First-principles data

Formula; Symmetry; System; Functional; Remark; Isotropic ⁵⁹Co hyperfine coupling a [MHz]; Axial ⁵⁹Co hyperfine coupling b (A∥ = a + 2b) [MHz]
diamond cubic Si; -; Co_Si, charge -2, spin 3/2, about Td symmetry, nucleus: Co with 4 Si at 2.31 Å, part of the defect and with the most spin; PBEsol on HSE06 geometries; "transition-metal guests' couplings missed their lab check; sensitive to the k-mesh; the orbital term is left out, and may be large"; -19.7; 0.00
4H-SiC; -; Co_Si, 4H polytype, charge 0, spin 1/2, on the hexagonal site of Si, about Cs symmetry, nucleus: Co with 4 C at 1.92 to 1.96 Å, part of the defect and with the most spin; PBEsol on HSE06 geometries; "transition-metal guests' couplings missed their lab check; may be spin-contaminated; the orbital term is left out, and may be large"; -54.4; 120
monoclinic HfO2; P21/c; Co on Hf's site, charge -1, spin 2, about C1 symmetry, nucleus: Co with 5 O at 1.92 to 2.26 Å, part of the defect and with the most spin; HSE06; "transition-metal guests' couplings missed their lab check; the orbital term is left out, and may be large"; -170; 42.4
InGaZnO4; P2/m; Co on Ga's site, Ga and Zn ordered in rows, charge 0, spin 2, about Cs symmetry, nucleus: Co with 5 O at 1.87 to 2.16 Å, part of the defect and with the most spin; r2SCAN on HSE06 geometries; "transition-metal guests' couplings missed their lab check; the orbital term is left out, and may be large; in a test radical the isotropic part was over 25% off the all-electron value"; -131; 38.5
alpha-GaN; -; Co_i, charge +1, spin 1, about C3v symmetry, nucleus: Co with 6 N at 2.13 to 2.41 Å and 6 Ga at 2.26 to 2.56 Å, part of the defect and with the most spin; DD-PBE0 on HSE06 geometries; "transition-metal guests' couplings missed their lab check; the orbital term is left out, and may be large"; -147; -14.8
beta-Ga2O3; C2/m; Co on Ga's site, charge +1, spin 1/2, on the Ga site with 6 O at a mean 2.00 Å, about Cs symmetry, nucleus: Co with 6 O at 1.84 to 1.95 Å, part of the defect and with the most spin; DD-PBE0 on HSE06 geometries; "transition-metal guests' couplings missed their lab check; the orbital term is left out, and may be large"; -106; -137
wurtzite ZnO; P63mc; Co on Zn's site, charge 0, spin 3/2, about C3v symmetry, nucleus: Co with 4 O at 1.97 to 1.99 Å, part of the defect and with the most spin; HSE06; "transition-metal guests' couplings missed their lab check; the orbital term is left out, and may be large"; -146; -3.30